DFT results

We ran DFT (r2SCAN) on ordered Ba$_{0.25}$Sr$_{0.5}$Ca$_{0.25}$MgCoSn$_2$ (I4/mmm) and found that its density of states within about 0.4 eV of the Fermi level is 0.563 states/eV per atom. When FeCo$_4$Ni$_8$ (C2/m) (under an applied pressure of 6 GPa) is calculated with DFT (r2SCAN), the density of states within about 0.4 eV of the Fermi level is 0.866 states/eV per atom, the spin polarisation near the Fermi level is -67.82 % and the largest spin moment on one atom is 2.986 μB. When Hf$_4$Fe$_3$Pt (Pmmm) (spin polarization neglected) is calculated with DFT (r2SCAN), the density of states within about 0.4 eV of the Fermi level is 0.839 states/eV per atom and the energy relative to the ferromagnetic start is 229.7 meV per Fe atom. When Sc$_6$TeSe$_4$ (C2/m) (lattice fixed to that of Sc$_6$TeS$_4$) is calculated with hybrid DFT (HSE06), the density of states within about 0.4 eV of the Fermi level is 0.396 states/eV per atom. We ran AM05 on FeCo$_9$Pt$_2$ (P3m1) and found that its density of states within about 0.4 eV of the Fermi level is 1.004 states/eV per atom, its spin polarisation near the Fermi level is -52.44 % and its largest spin moment on one atom is 2.594 μB. When V$_3$Se$_4$Te$_2$ (P3m1) (spin polarization neglected) is calculated with r2SCAN-L, the density of states within about 0.4 eV of the Fermi level is 0.871 states/eV per atom. We ran DFT (r2SCAN) on Mg4Au8Al3Si (Pm-3m) and found that its density of states within about 0.4 eV of the Fermi level is 0.276 states/eV per atom. When monoclinic Nb6C5 (C2/m) is calculated with SG4, the density of states within about 0.4 eV of the Fermi level is 0.345 states/eV per atom. When In$_2$Ge$_2$Te$_7$ (C2/m) is calculated with DFT-LDA, the density of states within about 0.4 eV of the Fermi level is 0.253 states/eV per atom. We ran HSE12s on Mg$_8$Pt$_4$Pd$_2$ZnCu (P2/m) and found that its density of states within about 0.4 eV of the Fermi level is 0.297 states/eV per atom. When MnFeCo$_3$Ni$_3$ (Cmmm) is calculated with hybrid DFT (HSE06), the density of states within about 0.4 eV of the Fermi level is 0.240 states/eV per atom, the spin polarisation near the Fermi level is -17.92 % and the largest spin moment on one atom is 3.737 μB. We ran DFT-LDA on phosphorus(V) iodide (P4/nmm) (under an applied pressure of 4 GPa) (remark: doubtful) and found that its density of states within about 0.4 eV of the Fermi level is 0.640 states/eV per atom. We ran hybrid DFT (HSE06) on TlSe-type In$_{0.5}$Ga$_{0.5}$Se (starting from the P4/ncc structure) and found that its density of states within about 0.4 eV of the Fermi level is 0.092 states/eV per atom. When Ta2NbMo3 (I4/mmm) (-2.25% biaxial strain in the (001) plane, other dimensions held) is calculated with DFT (r2SCAN), the density of states within about 0.4 eV of the Fermi level is 0.657 states/eV per atom, the energy relative to the unstrained cell is 31.98 meV/atom and the mean in-plane stress, positive in tension is -14.06 GPa. We ran DFT (r2SCAN) on Sr$_2$PdLiAs$_2$ (Pmmn) and found that its density of states within about 0.4 eV of the Fermi level is 0.290 states/eV per atom. When Mg$_8$Ag$_6$AlSn (I4/mmm) is calculated with TM, the density of states within about 0.4 eV of the Fermi level is 0.311 states/eV per atom. When NiGe$_2$P$_3$ (Cm) (lattice fixed to that of NiSi$_2$P$_3$) is calculated with DFT-LDA, the density of states within about 0.4 eV of the Fermi level is 0.248 states/eV per atom. When InAl$_5$P$_3$Sb$_3$ (P3m1) ((0001) plane strained biaxially by -1.6%) is calculated with DFT (PBEsol), the density of states within about 0.4 eV of the Fermi level is 0.110 states/eV per atom, the energy relative to the unstrained cell is 5.137 meV/atom and the mean in-plane stress, positive in tension is -2.058 GPa. We ran DFT-LDA on Zr$_4$SnTe$_{10}$ (C2/m) and found that its density of states within about 0.4 eV of the Fermi level is 0.359 states/eV per atom. When CrPd$_3$As$_2$ (Ibam) is calculated with DFT (r2SCAN), the density of states within about 0.4 eV of the Fermi level is 0.463 states/eV per atom, the spin polarisation near the Fermi level is -27.78 % and the largest spin moment on one atom is 2.565 μB. We ran DFT (PBEsol) on Zr8Zn4InGa3 (Immm) and found that its density of states within about 0.4 eV of the Fermi level is 0.704 states/eV per atom. When Pt$_6$CuSb (P4/mmm) (ordered, space group P4/mmm, 33% unlike pairs) is calculated with r2SCAN+SOC, the density of states within about 0.4 eV of the Fermi level is 0.714 states/eV per atom and the energy relative to the Fm-3m order is -3.748 meV/atom. We ran DFT (r2SCAN) on uranium diarsenide (Pnma) and found that its density of states within about 0.4 eV of the Fermi level is 0.706 states/eV per atom, its spin polarisation near the Fermi level is 83.61 % and its largest spin moment on one atom is 2.125 μB. As measured, UAs2 (P4/nmm) has an ordered moment of 1.61 μB (for U, neutron diffraction). We ran r2SCAN+D3(BJ) on MoReS$_4$ (P$\bar{3}$m1) (under an applied pressure of 1 GPa) and found that its density of states within about 0.4 eV of the Fermi level is 0.517 states/eV per atom. When SiPd$_2$ (I4/mmm) is calculated with DFT (PBEsol), the density of states within about 0.4 eV of the Fermi level is 0.340 states/eV per atom. When TaNb$_2$Ni$_2$Al$_7$ (Cm) (under an applied pressure of 16 GPa) is calculated with SCAN, the density of states within about 0.4 eV of the Fermi level is 0.524 states/eV per atom. When Ti$_2$TaMoCo$_{12}$ (Fmm2) is calculated with DFT (PBEsol), the density of states within about 0.4 eV of the Fermi level is 1.264 states/eV per atom, the spin polarisation near the Fermi level is -25.13 % and the largest spin moment on one atom is 0.791 μB. When CoIr$_6$Al (P4/mmm) (lattice fixed to that of CoCu$_6$Al) is calculated with SOGGA, the density of states within about 0.4 eV of the Fermi level is 0.627 states/eV per atom. When ScCu$_7$O$_{12}$ (Im$\bar{3}$) (lattice fixed to that of YCu$_7$O$_{12}$) is calculated with DFT (r2SCAN), the density of states within about 0.4 eV of the Fermi level is 0.383 states/eV per atom. We ran r2SCAN-L on Ni5Cu3In4 (P3m1) and found that its density of states within about 0.4 eV of the Fermi level is 0.575 states/eV per atom. When Hf3Ta2TiN6 (P3m1) is calculated with AM05, the density of states within about 0.4 eV of the Fermi level is 0.269 states/eV per atom. When Ti4InP3 (P63/mmc) is calculated with DFT (PBEsol), the density of states within about 0.4 eV of the Fermi level is 0.520 states/eV per atom, the shear modulus (Hill average) is 71.95 GPa, the Young's modulus (Hill average) is 180.4 GPa, the elastic constant C11 is 198.7 GPa, the elastic constant C12 is 79.32 GPa and the elastic constant C13 is 88.12 GPa.